Computed values

1. 4H-silicon carbide, Li<sub>Si</sub>, 4H, Si(k) site, q = -3: r²SCAN on-site force constant of Li (softest direction) 6.6 eV/Å², on-site force constant of Li (intermediate direction) 7.4 eV/Å², on-site force constant of Li (stiffest direction) 7.4 eV/Å²
2. wurtzite beryllium oxide [P6<sub>3</sub>mc, #186], Li<sub>i</sub>, charge state +1: GGA-PBEsol on-site force constant of Li (softest direction) 9.6 eV/Å², on-site force constant of Li (intermediate direction) 14.2 eV/Å², on-site force constant of Li (stiffest direction) 14.2 eV/Å²
3. cassiterite (tin dioxide), Li<sub>Sn</sub>, charge state -3: HSE on-site force constant of Li (softest direction) 2.0 eV/Å², on-site force constant of Li (intermediate direction) 2.5 eV/Å², on-site force constant of Li (stiffest direction) 3.8 eV/Å²
4. indium gallium zinc oxide (ZnInGaO<sub>4</sub>) [R3m, #160], Li<sub>Ga</sub>, ordered cell, defect charge -2: GGA-PBEsol (remark: its small supercell probably lowers the symmetry) on-site force constant of Li (softest direction) 2.8 eV/Å², on-site force constant of Li (intermediate direction) 4.5 eV/Å², on-site force constant of Li (stiffest direction) 4.6 eV/Å²